r2SCAN run on TiNb(PO4)3 (niobium titanium phosphate) in R3c (remark: signs depend on the cell's orientation) finished: d15 = 0.5 pC/N, d22 = 0.3 pC/N, d31 = 0.3 pC/N, d33 = -2.3 pC/N
r2SCAN+rVV10 run on ZrSeS in P3m1 finished: Zr-projected ⟨ω_ph⟩ = 153 cm-1, Se-projected ⟨ω_ph⟩ = 150 cm-1, S-projected ⟨ω_ph⟩ = 248 cm-1